Computed values

Q: What does PBEsol0 give for vacancy-ordered double perovskite Cs2GeCl6 (remark: doubtful)?
A: The calculated widest gap near the Fermi level is 4.263 eV.

Q: What does WC give for the (001) face of FeSb2 (#58) (7.8 Å film) (remark: doubtful: it includes the strain energy of another functional's geometry)?
A: The surface energy is 1.30 J/m2.